We ran HSE06 on PbFCl-type CaBrF in P4/nmm and found that its calculated E<sub>g</sub>^dir is 6.51 eV.